At the DFT-r2SCAN level, KV4O8 (space group Cm, #8) shows a net moment of 0.39 μB/atom.